Calculated properties

r2SCAN+rVV10 predicts that S/Si(100), coverage 1.7 S nm⁻², adsorbed on the clean p(2×2) buckled-dimer reconstruction (lateral cell area of 1.18 nm²) (remark: from a provisional projection) has an average S–Si ICOHP of added S bonded to 2 Si of -5.81 eV and a mean ICOBI per S–Si bond, added S with 2 Si neighbours of 0.93.